Calculated properties

[transition-state theory on rev-vdW-DF2//r2SCAN+rVV10] amorphous Ta2O5 with 4.7 OH/nm², reaction O-H* + HfCl4 → O-HfCl3* + HCl at a full inhibitor layer of bis(dimethylamino)dimethylsilane (bound by SiMe2(NMe2)2 + H* → SiC4H12N* + C2H7N; 3.1 per nm²), at a gas pressure of 10 Pa, in a 1.27 nm² simulation cell (remark: not checked against measurements; an unconfirmed saddle; one patch of a glass that a learned potential made; the separated products may be too high; the slab has a lower form; with estimated vibrations): log10 of net reaction events per site per second at 150 °C, disregarding competing reactions = -15.3, log10 of net reaction events per site per second at 250 °C, disregarding competing reactions = -12.8, log10 of net reaction events per site per second at 350 °C, disregarding competing reactions = -11.0
[transition-state theory on ωB97M-V//r2SCAN+rVV10] amorphous HfO2 with 6.7 OH per nm², reaction [C6H6N]* + Ru(tmm)(CO)3 → [C6H6N]Ru(tmm)(CO)2* + CO (Ru(tmm)(CO)3 = tricarbonyl(trimethylenemethane)ruthenium) at a full inhibitor layer of aniline (bound by aniline + OH* → C6H6N* + H2O; 4.2 per nm²), less one molecule per cell,, 1.19 nm² cell, gas at 10 Pa (remark: not checked against measurements; from a constrained structure, not a true saddle; one patch of a glass that a learned potential made; with estimated vibrations): log10 of net reaction events per site per second at 150 °C, disregarding competing reactions = -21.5, log10 of net reaction events per site per second at 250 °C, disregarding competing reactions = -17.5, log10 of net reaction events per site per second at 350 °C, disregarding competing reactions = -14.7
[transition-state theory on HSE06-D3(BJ)//r2SCAN+rVV10] amorphous Al2O3 with 7.2 OH/nm², reaction [C2H5O]* + Mo(PhEt)2 → [C2H5O]Mo(PhEt)* + PhEt (Mo(PhEt)2 = bis(ethylbenzene)molybdenum) at a full inhibitor layer of ethanol (bound by EtOH + OH* → C2H5O* + H2O; 5.4 per nm²), less one molecule per cell,, at a gas pressure of 10 Pa, in a 1.11 nm² simulation cell (remark: not checked against measurements; crowded by its periodic images; from a constrained structure, not a true saddle; one patch of a glass that a learned potential made; the separated products may be too high; the slab has a lower form; the top may be a constrained point on the way into the layer; with estimated vibrations): log10 of net reaction events per site per second at 150 °C, disregarding competing reactions = -28.7, log10 of net reaction events per site per second at 250 °C, disregarding competing reactions = -23.7, log10 of net reaction events per site per second at 350 °C, disregarding competing reactions = -20.3
[transition-state theory on r2SCAN+rVV10] amorphous SiO2 with 4.1 OH/nm², reaction O-H* + Ru(C6H6)(chd) → O-Ru(chd)(C6H6·H)* (Ru(C6H6)(chd) = (benzene)(1,3-cyclohexadiene)ruthenium), at a gas pressure of 10 Pa, in a 1.45 nm² simulation cell (remark: this method missed its lab check on sticking probabilities; a lower path may exist; one patch of a glass that a learned potential made; the product can fall back, so it assumes a further step that takes 1 s; the slab has a lower form; with estimated vibrations): log10 of net reaction events per site per second at 150 °C, disregarding competing reactions = -13.9, log10 of net reaction events per site per second at 250 °C, disregarding competing reactions = -14.2, log10 of net reaction events per site per second at 350 °C, disregarding competing reactions = -14.3, log10 of net reaction events per site per second at 450 °C, disregarding competing reactions = -14.5
[transition-state theory on ωB97M-V//r2SCAN+rVV10] amorphous Si3N4 film surface with NH2 and NH site densities of 4.3 and 4.3 nm⁻², respectively, reaction N-H* + HfCp(OMe)3 → N-Hf(C5H5)(OMe)2* + MeOH (HfCp(OMe)3 = (cyclopentadienyl)trimethoxohafnium), at a gas pressure of 10 Pa, in a 1.16 nm² simulation cell (remark: r2SCAN+rVV10 missed its lab check on sticking probabilities; its edge-sharing tetrahedra may be unusually reactive; one patch of a glass that a learned potential made; the slab has a lower form): log10 of net reaction events per site per second at 150 °C, disregarding competing reactions = 1.6, log10 of net reaction events per site per second at 250 °C, disregarding competing reactions = 0.4, log10 of net reaction events per site per second at 350 °C, disregarding competing reactions = -0.5, log10 of net reaction events per site per second at 450 °C, disregarding competing reactions = -1.2
[transition-state theory on rev-vdW-DF2//r2SCAN+rVV10] bare W(110), reaction MoCl5 → MoCl5* (between the inhibitors) at a full inhibitor layer of hexanethiol (bound by HexSH → C6H13S* + ½ H2; 6.1 per nm²), less one molecule per cell,, 1.48 nm² cell, gas at 10 Pa (remark: not checked against measurements; each molecule is taken to wait as the bound ion; from a constrained structure, not a true saddle; the adsorbed precursor is ionized, so this holds only at about one per cell; the inhibitors move aside, over an unknown barrier; the reference layer relaxed to a lower form; the top may be a constrained point on the way into the layer; with estimated vibrations): log10 of net reaction events per site per second at 250 °C, disregarding competing reactions = -2.7, log10 of net reaction events per site per second at 400 °C, disregarding competing reactions = -1.8, log10 of net reaction events per site per second at 550 °C, disregarding competing reactions = -1.6
[transition-state theory on rev-vdW-DF2//r2SCAN+rVV10] bare platinum(111), reaction Mo(MeCp)(CO)2(NO) → Mo(MeCp)(CO)2* + NO* (Mo(MeCp)(CO)2(NO) = dicarbonyl(methylcyclopentadienyl)(nitrosyl)molybdenum), at a gas pressure of 10 Pa, in a 1.07 nm² simulation cell (remark: this method missed its lab check on sticking probabilities; its electronic state is in doubt; the product can fall back, so it assumes a further step that takes 1 s): log10 of net reaction events per site per second at 150 °C, disregarding competing reactions = 3.8, log10 of net reaction events per site per second at 250 °C, disregarding competing reactions = 3.1, log10 of net reaction events per site per second at 350 °C, disregarding competing reactions = 2.5, log10 of net reaction events per site per second at 450 °C, disregarding competing reactions = 2.1
[transition-state theory on optB88-vdW//r2SCAN+rVV10] bare molybdenum(110), reaction C4H7O* → C3H7* + CO* at a full inhibitor layer of butanoic acid (bound by nPrCOOH → C4H7O* + O* + ½ H2; 3.9 per nm²), A = 1.54 nm² per cell (remark: r2SCAN+rVV10 missed its lab check on layers' densities and losses; faster ways of decomposing weren't searched; the product can fall back, so it assumes a further step that takes 1 s; the products may lie far above their lowest places): log10 of net reaction events per site per second at 150 °C, disregarding competing reactions = -16.0, log10 of net reaction events per site per second at 250 °C, disregarding competing reactions = -13.0, log10 of net reaction events per site per second at 350 °C, disregarding competing reactions = -10.9, log10 of net reaction events per site per second at 450 °C, disregarding competing reactions = -9.4
[transition-state theory on rev-vdW-DF2//r2SCAN+rVV10] bare ruthenium(0001), reaction Ru(tmm)(CO)3 → C7H5O3Ru* + H* (by C-H scission; Ru(tmm)(CO)3 = tricarbonyl(trimethylenemethane)ruthenium) at a full inhibitor layer of CF3COOH (bound by CF3COOH → C2O2F3* + ½ H2; 6.3 per nm²), less one molecule per cell,, at a gas pressure of 10 Pa, in a 1.57 nm² simulation cell (remark: not checked against measurements; from a constrained structure, not a true saddle; the inhibitors move aside, over an unknown barrier; the top may be a constrained point on the way into the layer; with estimated vibrations): log10 of net reaction events per site per second at 150 °C, disregarding competing reactions = -29.9, log10 of net reaction events per site per second at 250 °C, disregarding competing reactions = -24.5, log10 of net reaction events per site per second at 350 °C, disregarding competing reactions = -20.8
[transition-state theory on r2SCAN+rVV10] bare copper(111), reaction HfCp(NMe2)3 → C11H22HfN3* + H* (by C-H scission; HfCp(NMe2)3 = (cyclopentadienyl)tris(dimethylamido)hafnium) at a full inhibitor layer of hexanethiol (bound by HexSH → C6H13S* + ½ H2; 6.1 per nm²), less one molecule per cell,, at a gas pressure of 10 Pa, in a 1.48 nm² simulation cell (remark: not checked against measurements; a lower path may exist; a surface atom is drawn up, over an unknown barrier; from a constrained structure, not a true saddle; the final products' energy is unknown; with estimated vibrations): log10 of net reaction events per site per second at 150 °C, disregarding competing reactions = -46.8, log10 of net reaction events per site per second at 250 °C, disregarding competing reactions = -38.3, log10 of net reaction events per site per second at 350 °C, disregarding competing reactions = -32.6
[transition-state theory on rev-vdW-DF2//r2SCAN+rVV10] bare cobalt(0001), reaction [C4H7O]* + Ru(EtCp)2 → EtCp* + [C4H7O]Ru(EtCp)* (Ru(EtCp)2 = bis(ethylcyclopentadienyl)ruthenium) at a full inhibitor layer of butanal (bound by butanal → C4H7O* + ½ H2; 6.1 per nm²), less one molecule per cell,, at a gas pressure of 10 Pa, in a 1.47 nm² simulation cell (remark: not checked against measurements; a structure isn't fully relaxed; from a constrained structure, not a true saddle; the final products' energy is unknown; the reference layer relaxed to a lower form; with estimated vibrations): log10 of net reaction events per site per second at 150 °C, disregarding competing reactions = -68.9, log10 of net reaction events per site per second at 250 °C, disregarding competing reactions = -56.0, log10 of net reaction events per site per second at 350 °C, disregarding competing reactions = -47.2
[transition-state theory on rev-vdW-DF2//r2SCAN+rVV10] bare cubic TaN(100), distorted, reaction MoF6 → MoF5* + F*, 1.54 nm² cell, gas at 10 Pa (remark: this method missed its lab check on sticking probabilities; a lower path may exist; a structure isn't fully relaxed; its electronic state is in doubt; the ideal slab's distortion is peculiar to this cell): log10 of net reaction events per site per second at 150 °C, disregarding competing reactions = 4.2, log10 of net reaction events per site per second at 250 °C, disregarding competing reactions = 4.2, log10 of net reaction events per site per second at 350 °C, disregarding competing reactions = 4.2, log10 of net reaction events per site per second at 450 °C, disregarding competing reactions = 4.1
[transition-state theory on optB88-vdW//r2SCAN+rVV10] amorphous InGaZnO4 with 6.9 OH/nm², reaction O-H* + HfCl4 → O-HfCl3* + HCl at a full inhibitor layer of butanethiol (bound by BuSH + OH* → C4H9S* + H2O; 5.2 per nm²), less one molecule per cell,, at a gas pressure of 10 Pa, in a 1.16 nm² simulation cell (remark: not checked against measurements; from a constrained structure, not a true saddle; one patch of a glass that a learned potential made; the separated products may be too high; the slab has a lower form; the true top may be higher; with estimated vibrations): log10 of net reaction events per site per second at 150 °C, disregarding competing reactions = 1.2, log10 of net reaction events per site per second at 250 °C, disregarding competing reactions = 0.6, log10 of net reaction events per site per second at 350 °C, disregarding competing reactions = 0.2
[transition-state theory on r2SCAN+rVV10] model native oxide of Mo: a-MoO3, 4.1 OH nm⁻², reaction O-H* + HfCp(OMe)3 → O-Hf(C5H5)(OMe)2* + MeOH (HfCp(OMe)3 = (cyclopentadienyl)trimethoxohafnium), at a gas pressure of 10 Pa, in a 1.46 nm² simulation cell (remark: this method missed its lab check on sticking probabilities; an upper limit; from a constrained structure, not a true saddle; includes a rearrangement of the surface; one patch of a glass that a learned potential made; with estimated vibrations): log10 of net reaction events per site per second at 150 °C, disregarding competing reactions = 3.1, log10 of net reaction events per site per second at 250 °C, disregarding competing reactions = 4.0, log10 of net reaction events per site per second at 350 °C, disregarding competing reactions = 3.6, log10 of net reaction events per site per second at 450 °C, disregarding competing reactions = 2.5
[transition-state theory on r2SCAN+rVV10] wz-CoO(0001) with 5.7 bridging OH nm⁻², as a model of the native oxide on cobalt, reaction Hacac → acac* + H* (by O-H scission; Hacac = acetylacetone (enol)), at a gas pressure of 10 Pa, in a 1.40 nm² simulation cell (remark: this method missed its lab check on sticking probabilities; a higher saddle may lie on the way; the product can fall back, so it assumes a further step that takes 1 s; the saddle may be that of another motion): log10 of net reaction events per site per second at 150 °C, disregarding competing reactions = 4.4, log10 of net reaction events per site per second at 250 °C, disregarding competing reactions = 3.3, log10 of net reaction events per site per second at 350 °C, disregarding competing reactions = 0.6, log10 of net reaction events per site per second at 450 °C, disregarding competing reactions = -1.4
[transition-state theory on optB88-vdW//r2SCAN+rVV10] clean (100) surface of TiN, reaction acetone → C3H6O* (in which its C bonds to the surface's N), at a gas pressure of 10 Pa, in a 1.16 nm² simulation cell (remark: r2SCAN+rVV10 missed its lab check on sticking probabilities; the product can fall back, so it assumes a further step that takes 1 s; with estimated vibrations): log10 of net reaction events per site per second at 150 °C, disregarding competing reactions = -5.1, log10 of net reaction events per site per second at 250 °C, disregarding competing reactions = -6.8, log10 of net reaction events per site per second at 350 °C, disregarding competing reactions = -7.9, log10 of net reaction events per site per second at 450 °C, disregarding competing reactions = -8.7
[transition-state theory on rev-vdW-DF2//r2SCAN+rVV10] Cu2O(100) with 5.6 bridging OH per nm² (a model of copper's native oxide), carrying the product of O-H* + RuO4 → O-RuO3(OH)*, reaction RuO3(OH)* + H2 → RuHO3* + H2O, at a gas pressure of 10 Pa, in a 1.43 nm² simulation cell (remark: not checked against measurements; a higher saddle may lie on the way; a lower path may exist; a spin crossing wasn't calculated; its electronic state is in doubt; the precursor's own reaction is doubtful; with estimated vibrations): log10 of net reaction events per site per second at 150 °C, disregarding competing reactions = -11.9, log10 of net reaction events per site per second at 250 °C, disregarding competing reactions = -9.1, log10 of net reaction events per site per second at 350 °C, disregarding competing reactions = -7.2, log10 of net reaction events per site per second at 450 °C, disregarding competing reactions = -5.8
[transition-state theory on optB88-vdW//r2SCAN+rVV10] Si(110), with one H on each top Si atom, reaction Si-H* + PH2(tBu) → Si-PH(tBu)* + H2 (PH2(tBu) = (tert-butyl)phosphine), 1.25 nm² cell, gas at 10 Pa (remark: r2SCAN+rVV10 missed its lab check on sticking probabilities; with estimated vibrations): log10 of net reaction events per site per second at 150 °C, disregarding competing reactions = -18.4, log10 of net reaction events per site per second at 250 °C, disregarding competing reactions = -14.8, log10 of net reaction events per site per second at 350 °C, disregarding competing reactions = -12.4, log10 of net reaction events per site per second at 450 °C, disregarding competing reactions = -10.6
[transition-state theory on rev-vdW-DF2//r2SCAN+rVV10] bare C54-TiSi2(001) slab, reaction C3H9Si* + H2 → C3H10Si + H* at a full inhibitor layer of (dimethylamino)trimethylsilane (bound by SiMe3(NMe2) → SiC3H9* + C2H6N*; 1.3 per nm²), at a gas pressure of 10 Pa, in a 1.57 nm² simulation cell (remark: r2SCAN+rVV10 missed its lab check on layers' densities and losses; a higher saddle may lie on the way; the slab has a lower form): log10 of net reaction events per site per second at 150 °C, disregarding competing reactions = -0.3, log10 of net reaction events per site per second at 250 °C, disregarding competing reactions = 0.3, log10 of net reaction events per site per second at 350 °C, disregarding competing reactions = 0.6, log10 of net reaction events per site per second at 450 °C, disregarding competing reactions = 0.8
[transition-state theory on ωB97M-V//r2SCAN+rVV10] hydroxylated m-ZrO2(-111), bridging OH coverage 4.5 nm⁻², reaction C4H12NSi* + H2O → C4H13NOSi + H* at a full inhibitor layer of bis(dimethylamino)dimethylsilane (bound by SiMe2(NMe2)2 + H* → SiC4H12N* + C2H7N; 2.3 per nm²), at a gas pressure of 10 Pa, in a 1.33 nm² simulation cell (remark: r2SCAN+rVV10 missed its lab check on layers' densities and losses; a higher saddle may lie on the way; with estimated vibrations): log10 of net reaction events per site per second at 150 °C, disregarding competing reactions = -7.7, log10 of net reaction events per site per second at 250 °C, disregarding competing reactions = -4.8, log10 of net reaction events per site per second at 350 °C, disregarding competing reactions = -3.8, log10 of net reaction events per site per second at 450 °C, disregarding competing reactions = -3.3